We ran HSE06 (relaxed in HSE06) on H_i defect in amorphous In-Zn oxide, cation ratio In:Zn = 1:3 (153-atom sample no. 2) (remark: a learned potential made the glass; the activation energy is too high, to judge by measurements) and found that its effective long-range hopping barrier with the deepest site as energy zero, charge +1 is 1.52 eV.
When hydrogen interstitial (H_i) in a-In-Ga-Zn-O with In:Ga:Zn = 5:1:3 (168-atom sample no. 4) is calculated with DD-PBE0 (remark: a learned potential made the glass; the activation energy is too high, to judge by measurements), the effective long-range hopping barrier with the deepest site as energy zero, charge +1 is 1.46 eV.
When V_O in amorphous In-Ga-O (In:Ga = 2:1 at. ratio) (180-atom sample no. 8) is calculated with HSE06 (relaxed in HSE06) (remark: a learned potential made the glass; not checked against measurements; the highest saddle's energy is only estimated), the effective long-range hopping barrier with the deepest site as energy zero, charge +2 is 1.30 eV.
We ran DD-PBE0 on V_O in amorphous Ga-Zn-O (Ga:Zn = 5:1 at. ratio) (174-atom sample no. 4) (remark: a learned potential made the glass; not checked against measurements) and found that its effective long-range hopping barrier with the deepest site as energy zero, charge +2 is 1.45 eV.
When hydrogen interstitial (H_i) in amorphous In2O3 (180-atom sample no. 2) is calculated with DD-PBE0 (remark: a learned potential made the glass; the activation energy is too high, to judge by measurements), the effective long-range hopping barrier with the deepest site as energy zero, charge +1 is 1.37 eV.
When oxygen vacancy in amorphous indium–gallium–zinc oxide (In:Ga:Zn atomic ratio 10:1:1) (177-atom sample no. 5) is calculated with DFT-r2SCAN (remark: a learned potential made the glass; not checked against measurements), the effective long-range hopping barrier with the deepest site as energy zero, charge +2 is 1.29 eV.
When interstitial H in amorphous In-Ga-Zn oxide (In:Ga:Zn = 2:1:3) (162-atom sample no. 6) is calculated with HISS (remark: a learned potential made the glass; the activation energy is too high, to judge by measurements), the effective long-range hopping barrier with the deepest site as energy zero, charge +1 is 1.60 eV.
When hydrogen interstitial (H_i) in a-In-Ga-Zn-O with In:Ga:Zn = 3:2:1 (174-atom sample no. 5) is calculated with DFT-r2SCAN (remark: a learned potential made the glass; the activation energy is too high, to judge by measurements), the effective long-range hopping barrier with the deepest site as energy zero, charge +1 is 0.96 eV.
We ran HISS on hydrogen interstitial (H_i) in a-In-Ga-Zn-O with In:Ga:Zn = 3:1:1 (168-atom sample no. 5) (remark: a learned potential made the glass; the activation energy is too high, to judge by measurements; the highest saddle's energy is only estimated) and found that its effective long-range hopping barrier with the deepest site as energy zero, charge +1 is 1.41 eV.
We ran DFT-r2SCAN on hydrogen interstitial (H_i) in amorphous InGaZnO4 (168-atom sample no. 2) (remark: a learned potential made the glass; the activation energy is too high, to judge by measurements) and found that its effective long-range hopping barrier with the deepest site as energy zero, charge +1 is 1.17 eV.
We ran HSE06 (relaxed in HSE06) on hydrogen interstitial (H_i) in a-In-Ga-Zn-O with In:Ga:Zn = 1:3:6 (154-atom sample no. 3) (remark: a learned potential made the glass; the activation energy is too high, to judge by measurements) and found that its effective long-range hopping barrier with the deepest site as energy zero, charge +1 is 1.27 eV.
We ran DFT-r2SCAN on H_i defect in amorphous In-Zn oxide, cation ratio In:Zn = 1:5 (150-atom sample no. 1) (remark: a learned potential made the glass; the activation energy is too high, to judge by measurements) and found that its effective long-range hopping barrier with the deepest site as energy zero, charge +1 is 1.25 eV.
When an O vacancy in amorphous In-Ga-Zn oxide (In:Ga:Zn = 4:1:1) (174-atom sample no. 3) is calculated with DFT-r2SCAN (remark: a learned potential made the glass; not checked against measurements), the effective long-range hopping barrier with the deepest site as energy zero, charge +2 is 1.17 eV.
We ran DD-PBE0 on oxygen vacancy in amorphous indium–gallium–zinc oxide (In:Ga:Zn atomic ratio 2:3:1) (174-atom sample no. 8) (remark: a learned potential made the glass; not checked against measurements; corrected for the glass's own relaxation) and found that its effective long-range hopping barrier with the deepest site as energy zero, charge +2 is 1.20 eV.
When V_O in amorphous In-Ga-O (In:Ga = 1:2 at. ratio) (180-atom sample no. 1) is calculated with HSE06 (relaxed in HSE06) (remark: a learned potential made the glass; not checked against measurements; a lower path may be missing), the effective long-range hopping barrier with the deepest site as energy zero, charge +2 is 1.40 eV.
When H_i defect in amorphous In-Zn oxide, cation ratio In:Zn = 5:1 (mean over samples) is calculated with DD-PBE0 (remark: a learned potential made the glass; the activation energy is too high, to judge by measurements), the effective long-range hopping barrier with the deepest site as energy zero, charge +1 is 1.30 eV.
When V_O in amorphous In-Zn-O (In:Zn = 1:2 at. ratio) (mean over samples) is calculated with DFT-HSE06 (remark: a learned potential made the glass; not checked against measurements), the effective long-range hopping barrier with the deepest site as energy zero, charge +2 is 1.23 eV.
We ran DFT-r2SCAN on H_i defect in amorphous In-Zn oxide, cation ratio In:Zn = 1:1 (162-atom sample no. 2) (remark: a learned potential made the glass; the activation energy is too high, to judge by measurements) and found that its effective long-range hopping barrier with the deepest site as energy zero, charge +1 is 1.14 eV.
When V_O in amorphous In-Ga-O (In:Ga = 1:1 at. ratio) (180-atom sample no. 8) is calculated with DFT-r2SCAN (remark: a learned potential made the glass; not checked against measurements), the effective long-range hopping barrier with the deepest site as energy zero, charge +2 is 1.66 eV.
We ran HSE06 (relaxed in HSE06) on H_i defect in amorphous Ga-Zn oxide, cation ratio Ga:Zn = 1:2 (156-atom sample no. 6) (remark: a learned potential made the glass; the activation energy is too high, to judge by measurements; a lower path may be missing) and found that its effective long-range hopping barrier with the deepest site as energy zero, charge +1 is 1.36 eV.
When V_O in amorphous Ga-Zn-O (Ga:Zn = 1:5 at. ratio) (150-atom sample no. 6) is calculated with DFT-HSE06 (remark: a learned potential made the glass; not checked against measurements; corrected for the glass's own relaxation), the effective long-range hopping barrier with the deepest site as energy zero, charge +2 is 1.30 eV.
When interstitial H in amorphous In-Ga-Zn oxide (In:Ga:Zn = 2:1:2) (mean over samples) is calculated with DD-PBE0 (remark: a learned potential made the glass; the activation energy is too high, to judge by measurements), the effective long-range hopping barrier with the deepest site as energy zero, charge +1 is 1.37 eV.
When an O vacancy in amorphous In-Ga-Zn oxide (In:Ga:Zn = 1:1:2) (162-atom sample no. 3) is calculated with HISS (remark: a learned potential made the glass; not checked against measurements), the effective long-range hopping barrier with the deepest site as energy zero, charge +2 is 1.90 eV.
When H_i defect in amorphous In-Ga oxide, cation ratio In:Ga = 3:1 (180-atom sample no. 8) is calculated with DFT-r2SCAN (remark: a learned potential made the glass; the activation energy is too high, to judge by measurements), the effective long-range hopping barrier with the deepest site as energy zero, charge +1 is 1.46 eV.